Calculated properties

With HSE06, we obtain for laurionite-type lead hydroxyiodide a high-frequency dielectric constant of 5.20, a RI of 2.28, a birefringence Δn of 0.099, a normal-incidence reflectance below the band gap of 0.152 and an electronic polarizability of 12.3 Å³ per formula unit.